Computed values

Task: estimate the HSE06 result for WVZrSnS8 (P-1).
Answer: elastic-constant Debye temperature TD 305.9 K